First-principles data

a free-standing (101) film of 6 cation layers cut from tetragonal (P42/nmc) ZrO2, indexed on a 3.6 × 3.6 × 5.2 Å cell, with 2 H2O taken up on each face, doped with 2 Gd for Zr and 1 O vacancy per 45 Å² cell, dopants in the outermost cation layer; r²SCAN on r²SCAN+rVV10 geometries (remark: not checked against measurements; sensitive to the arrangement of H); change in vacuum-level offset upon doping (face nearer the dopants minus far face) -1.23 eV
the reaction Al(CH3)F2* → AlF2* + CH3* on Al-terminated Ni2Al3(10-11); RPBE//rev-vdW-DF2; reaction barrier measured from the adsorbed reactant 0.95 eV; TS energy vs. gas-phase reactant -0.81 eV
2H-AlN, Sr-on-Al substitution, charge 0, spin 1/2, about Cs symmetry, nucleus: Al with 4 N at 1.86 to 1.93 Å, 1.93 Å from the atom with the most spin; hybrid DFT (HSE06); ²⁷Al quadrupolar coupling constant 9.32 MHz; asymmetry of the EFG tensor 0.37; Voronoi atomic spin population ρ 0.000 electrons; s-projected spin magnetization within the atom's PAW sphere -0.002 electrons; p-orbital spin population in the atom's PAW sphere -0.005 electrons; d contribution to the site's PAW-sphere spin magnetisation 0.003 electrons
a-Ga-Zn-O (cation ratio Ga:Zn = 1:5), Ga atom (neighbours O at 1.83, 1.83, 1.89 and 1.90 Å; nearest metal Ga at 3.15 Å; 4.43 Å from the defect) at an O vacancy holding one H (charge 0; as H on metal; the missing O was bonded to 2 Ga and 1 Zn; nearest metals Ga at 1.8 Å, Ga at 1.8 Å, Zn at 1.9 Å, Zn at 3.3 Å and Zn at 3.4 Å); DFT (r2SCAN) (remark: not checked against measurements; a learned potential made the glass; it may ionize in a larger cell; this method's Ga and In couplings were 30 to 70% too small in two measured radicals; the isotropic part lacks core polarization; this form is never the stable one in HSE06); Fermi contact term of the ⁶⁹Ga nucleus 52.5 MHz; ⁶⁹Ga principal hyperfine coupling (smallest in magnitude) 51.0 MHz; ⁶⁹Ga hyperfine tensor eigenvalue of second-largest magnitude 51.4 MHz; ⁶⁹Ga hyperfine principal value (largest in magnitude) 55.0 MHz
dicarbonyl(cyclopentadienyl)cobalt adsorbed on bare copper (100), molecular adsorbate, areal density 0.99 nm⁻²; r²SCAN+rVV10 (remark: partly dissociated, with a bond stretched by over 18%); min. d(Co–Cu), adsorbate Co to surface Cu 2.37 Å; min. d(C–Cu), adsorbate C to surface Cu 2.16 Å; largest change in Co–C bond distance upon adsorption 2.275 Å; largest change in C–H bond distance upon adsorption 0.086 Å; maximum change in C–C bond length upon adsorption 0.055 Å
wurtzite Al<sub>0.75</sub>Sc<sub>0.25</sub>N carrying Be on the cation sublattice at 8.33% site occupancy and O on the anion sublattice at 8.33% site occupancy, no applied stress, one quasirandom Al<sub>32</sub>Sc<sub>12</sub>Be<sub>4</sub>N<sub>44</sub>O<sub>4</sub> supercell, single-domain homogeneous reversal by way of the h-BN-type structure; r²SCAN+rVV10; mean anion travel with respect to the cation sublattice 1.095 Å; path-averaged Z* per anion -2.89 e
aqueous HF-assisted H<sub>2</sub>O<sub>2</sub> oxidation of the Si-H bond of SiH(GeH<sub>3</sub>)<sub>2</sub>-H, a cluster model for SiGe, 1 mol dm⁻³ preassociated etchant, 3 further water molecules treated explicitly, oxidation in more than one elementary step; ωB97M-V/SMD//B3LYP-D4 (remark: this method missed its lab check); activation free energy at 25 °C (largest rise from the reactants or any earlier minimum) 145.0 kJ mol⁻¹; decadic logarithm of the Eyring–Polanyi rate per bond in s⁻¹ at 25 °C with the pre-formed etchant complex at 1 mol dm⁻³ -12.6
interstitial O near the interface of amorphous Al2O3 on amorphous InGaZn4O7, 6.4 Å into the amorphous InGaZn4O7 from interface 2, bonded to 3 In at charge 0, bonded to 3 In at charge -2, Fermi level at the VBM of amorphous InGaZn4O7, against O2 molecules; DFT (r2SCAN) (remark: one site in one model; includes a wider rearrangement of the stack; not converged with the cell's size; its depth differs with its charge; not checked against measurements); ΔH<sub>f</sub> (q = -2) 2.52 eV
wurtzite ZnO, vacant O site complexed with a Na-on-Zn substitution, charge 0, spin 1/2, about Cs symmetry, nucleus: Na with 3 O at 2.16 to 2.18 Å, part of the defect, 3.27 Å from the atom with the most spin; hybrid DFT (HSE06) (remark: this charge is never the stable one; the isotropic part lacks core polarization); a<sub>iso</sub>(²³Na) 48.0 MHz; ²³Na dipolar hyperfine coupling T (A∥ = a<sub>iso</sub> + 2T) 5.32 MHz
c-Si, substitutional Te complexed with substitutional S, charge +1, spin 1/2, about Cs symmetry, nucleus: Si with 1 S at 2.29 Å and 3 Si at 2.33 to 2.36 Å, 3.97 Å from the atom with the most spin; r²SCAN on HSE06 geometries (remark: probably depends on the cell's size; sensitive to the k-mesh); Voronoi atomic spin population ρ 0.074 electrons
IrAl<sub>3</sub> [P6<sub>3</sub>/mmc, #194], structure type Na<sub>3</sub>As, tensile axis ∥ [0001], other σ<sub>ij</sub> = 0; DFT-PBEsol; true tensile stress σ at ε = 15% 25.0 GPa; true tensile stress σ at ε = 17.5% 24.1 GPa
clean Al(111), surface Al atom (bonded to 8 Al, and to Ru of the adsorbate; 0.1 Å below the adsorbate-free surface's top heavy atom; one of 2 alike) beside the adsorbed product of the step RuCp2 → Ru(C5H5)* + C5H5*, coverage = 0.91/nm2; r²SCAN+rVV10 (remark: the product may have lower forms); lower end of the Al–Al bond-length range 2.60 Å; maximum Al–Al bond length 2.95 Å; interatomic distance of the Al-Ru bond (substrate to adsorbate) 2.36 Å
initially bare α-Al2O3(0001), then modified (added HF: 0.7 per nm²), recoil ejection of F from the surface, kick along the outward normal to the F atom, which has 1 F-Al bond to the surface and is outermost, 1.37 nm² cell at 0 K; r²SCAN+rVV10 on r²SCAN geometries (remark: not checked against measurements); energy cost of removing a neutral fluorine atom with all atomic positions fixed 7.33 eV
Rh(acac)(cod) adsorbed on Rh(211) precovered with 7.3 CO per nm², 1.78 nm² cell, acac: acetylacetonate, cod: 1,5-cyclooctadiene; rev-vdW-DF2 (remark: this method missed its lab check on clean surfaces); adsorption energy E<sub>ads</sub> (negative = bound) -2.04 eV; ΔΔE_ads vs. clean surface (positive = weaker binding) 1.47 eV
Al2O3 on cation-terminated In0.5Ga0.5As(001), O atom (bonded to 1 Al at 1.81 Å, 1 Ga at 1.97 Å and 1 In at 2.15 Å; 5.0 Å from the defect's centre; 0.2 Å into the amorphous Al2O3 from the interface) at an O vacancy (charge +2; at the interface) in a stack; hybrid DFT (HSE06) (remark: one small model of the interface; the alloy is an ordered stand-in); ground-state intrinsic atomic orbital (IAO) charge on the oxygen atom -0.82 e
amorphous In-Ga-Zn oxide (In:Ga:Zn = 5:1:3), O atom (bonded to 2 In and 2 Zn; to 2 In and 1 Zn without the defect; 3.11 Å from the defect) at an O vacancy holding one H (charge +1; as H on metal; the missing O was bonded to 2 In and 2 Zn; nearest metals In at 1.9 Å, Zn at 2.0 Å, Zn at 2.4 Å, In at 2.6 Å and Ga at 3.5 Å); DFT (r2SCAN) (remark: not checked against measurements; a learned potential made the glass; without the cell's charged background, about 0.2 eV higher per unit of positive charge; with the core hole its sign may differ); O 1s binding energy shift without final-state effects, relative to the O average in the defect-free film 0.34 eV; O 1s binding energy shift in the initial-state approximation, relative to the same atom without the defect 0.45 eV
Sc on Hf's site in free-standing monolayer 1T-HfS2; hybrid DFT (HSE06) (remark: such sites, shapes and spins missed their lab check); net spin polarization N_↑ − N_↓ in the +1 charge state 0.0 μ_B; shortest Sc–S bond length, charge state +1 2.51 Å; Sc Bader charge, charge state +1 1.88 e; net spin polarization N_↑ − N_↓ in the -1 charge state 0.0 μ_B; shortest Sc–S bond length, charge state -1 2.58 Å; Sc Bader charge, charge state -1 1.91 e
W [Im-3m, #229], random substitution of tungsten by indium, 3.0 defects per 100 lattice sites, static lattice, directionally averaged; LDA + Kubo-Greenwood on PBEsol geometries (remark: spin-orbit coupling, which is left out, would probably raise it); ρ<sub>0</sub> 25.3 micro-ohm cm; residual resistivity per unit defect concentration 8.4 μΩ cm per % of sites
the gas-phase dissociative electron attachment e⁻ + PdCpH → PdCp⁻ (rearranged) + H; ωB97M-V//ωB97X-D3(BJ) (remark: not checked against measurements); thermochemical reaction threshold ΔE(0 K) 1.12 eV
Ag_i in a-SiN:H ([H] = 20 at.%), cell average, taking the minimum-energy configuration from each cell; HSE06 on r²SCAN geometries (remark: not checked against measurements; the glass is a bond-switching model; the guest binds to a flaw of the glass in some cells; charge or spin leaves the guest in some cells); (2+/1+) CTL above the VBM 0.02 eV
BaF<sub>2</sub>(111) surface, reaction Ba(CO)* + CO(g) → Ba(CO)2* at a top Ba atom (originally bonded to 7 F), surface unit cell of 1.48 nm²; ωB97M-V//r²SCAN+rVV10 (remark: not checked against measurements; a state may be metastable); ligand uptake energy (negative = exothermic) -0.15 eV
CoSi<sub>2</sub> [Fm-3m, #225], Ar at an interstitial site, Ar occupying the site of a dislodged Co atom, at 1 bar Ar partial pressure, if no compound precipitates; r²SCAN+rVV10 on rescaled r²SCAN geometries (remark: not checked against measurements); log₁₀ solubility of Ar (Ar/host atomic ratio) at 100 °C -107.0; log₁₀ solubility of Ar (Ar/host atomic ratio) at 400 °C -62.1; log₁₀ solubility of Ar (Ar/host atomic ratio) at 800 °C -41.3
MgO(111) after surface hydroxylation, with 13.1 OH/nm² in bridging positions, intact adsorbed BCl3, coverage = 1.09/nm2; r²SCAN on r²SCAN+rVV10 geometries (remark: a bond of the surface opens); adsorbate-induced VL shift vs. the surface before adsorption 2.86 eV
monoclinic ZrO<sub>2</sub>, Ta-on-Zr substitution complexed with a Mg-on-Zr substitution, charge -2, spin 1/2, about C1 symmetry, nucleus: Mg with 6 O at 2.04 to 2.28 Å, part of the defect, 3.17 Å from the atom with the most spin; PBEsol on HSE06 geometries (remark: the isotropic part lacks core polarization); isotropic HFCC of magnesium-25 -0.62 MHz; anisotropic ²⁵Mg hyperfine coupling constant b (A∥ = a + 2b) -0.10 MHz
tin substituting for nickel at the Σ9 (221)[1-10] symmetric tilt grain boundary in CsCl-type NiAl, Ni substitutional site, 2.8 Å off the boundary plane, 1 solute/0.74 nm²; DFT (r2SCAN) (remark: not checked against measurements); energy of the segregated solute minus that of the solute on a substitutional site in bulk NiAl -1.21 eV
ferroelectric LiTaO<sub>3</sub>, Sb-on-Ta substitution; DD-RSH-CAM (remark: this charge state isn't settled); d<sub>min</sub>(Sb–O), q = +2 1.92 Å; Sb displacement from the ideal lattice site, charge state +2 0.17 Å
a-In-Zn-O (cation ratio In:Zn = 2:1), In atom (bonded to 5 O; to 6 O without the defect; 2.49 Å from the defect) at an O vacancy with one H 3.3 Å away (charge -1; as H on metal; the missing O was bonded to 3 In and 1 Zn; the metals nearest to the vacant site are In at 1.8 Å, In at 1.9 Å, In at 2.0 Å, In at 3.4 Å and In at 3.5 Å); DFT (r2SCAN) (remark: not checked against measurements; a learned potential made the glass; metals trap two of the electrons, and in HSE06 such forms are almost never as stable as charge +1; without the cell's charged background, about 0.2 eV higher per unit of positive charge; with the core hole its sign may differ); In 1s binding energy shift without final-state effects, relative to the In average in the defect-free film -0.29 eV; In 1s binding energy shift in the initial-state approximation, relative to the same atom without the defect -0.01 eV
α-cristobalite SiO<sub>2</sub>(101) slab bearing 4.9 single silanols (≡Si-OH) per square nanometer of surface, band of the bend of OH bonded to Si and Zn (one mode per cell) at the reacting site before the step Zn-O-H* + Hf(NMe2)4 → Zn-O-Hf(NMe2)3* + HNMe2 (earlier: ZnMe2 binds at O-H and loses Me as CH4, then H2O replaces the grafted group's Me with OH, releasing CH4), 1.6 nm² supercell; rev-vdW-DF2 (remark: such values missed their lab check in r2SCAN+rVV10); vibrational frequency in the harmonic approximation 994 1/cm
cubic Sc2O3 [Ia-3], vacancy of Sc next to interstitial H, charge 0, on the Sc site with 6 O at 2.08 to 2.16 Å, atom: O with 1 H at 0.98 Å and 3 Sc at 2.15 to 2.24 Å, 1.0 Å from the defect; r²SCAN ΔSCF (remark: such values missed their lab check); O 1s core-level shift relative to the perfect crystal 1.52 eV; initial-state O 1s binding-energy shift with respect to the pristine crystal 0.75 eV; ΔE<sub>B</sub>(O 1s) due to final-state effects (vs. the pristine host) 0.77 eV
zinc-blende GaP, S-on-P substitution complexed with a N-on-P substitution, charge 0, spin 1/2, about Cs symmetry, nucleus: Ga with 1 N at 2.05 Å, 2 P at 2.43 to 2.44 Å and 1 S at 2.59 Å, with the most spin; DD-PBE0 on HSE06 geometries (remark: this charge is never the stable one; the isotropic part lacks core polarization); Fermi contact term for ⁶⁹Ga 1980 MHz; b(⁶⁹Ga) (axial hf term, A∥ = a + 2b) 15.2 MHz
β-Si<sub>3</sub>N<sub>4</sub>(0001) with 6.0 × 10¹⁴ OH/cm² and 6.0 × 10¹⁴ NH/cm², etch step (*N)Si(OH)3 + H2O(g) → *NH + Si(OH)4(g) (H2O breaking the last Si-N back bond, with a neighbouring group of the surface as the proton's relay; once the site has reacted with 2 H2O), 1.50 nm² supercell; transition-state theory on r²SCAN+rVV10 (remark: this method missed its lab check on barriers; the reference surface relaxed to a lower form; the surface is metastable, as it has a lower form); base-10 logarithm of the reaction rate in s⁻¹ per unoccupied site, starting from the gaseous reactant at 1 Torr and 25 °C -17.3; base-10 logarithm of the reaction rate in s⁻¹ per unoccupied site, starting from the gaseous reactant at 1 Torr and 250 °C -9.7; base-10 logarithm of the reaction rate in s⁻¹ per unoccupied site, starting from the gaseous reactant at 1 Torr and 600 °C -5.6; log10 of the forward rate constant (s⁻¹) at 25 °C, starting from the adsorbed reactant -16.9; log10 of the forward rate constant (s⁻¹) at 250 °C, starting from the adsorbed reactant -4.8; log10 of the forward rate constant (s⁻¹) at 600 °C, starting from the adsorbed reactant 1.6
a-Ga-Zn-O (cation ratio Ga:Zn = 2:1), O atom (bonded to 1 Ga and 2 Zn; to 2 Ga and 2 Zn without the defect; 2.35 Å from the defect) at an O vacancy (charge +2; the missing O was bonded to 2 Ga and 2 Zn; nearest metals Ga at 2.1 Å, Zn at 2.2 Å, Ga at 2.4 Å, Ga at 3.5 Å and Zn at 3.5 Å); DFT (r2SCAN) (remark: not checked against measurements; a learned potential made the glass; includes a lasting rearrangement of the glass; without the cell's charged background, about 0.2 eV higher per unit of positive charge; with the core hole its sign may differ); O 1s binding energy shift without final-state effects, relative to the O average in the defect-free film -0.10 eV; O 1s binding energy shift in the initial-state approximation, relative to the same atom without the defect -0.16 eV